Crystal & Space group & Case & Theory & Result \\
\hline
WIrO4 & I41md & neutral Ir-on-W antisite, 24-atom cell & r²SCAN & mean outward shift of the defect site's first shell of neighbours 0.053 Å; largest shift of a host atom 0.086 Å \\
Al2 As4 Ga2 In1 P1 & Cm, monoclinic & - & MACE-MPA-0 (machine-learned potential) & bulk modulus 70 GPa \\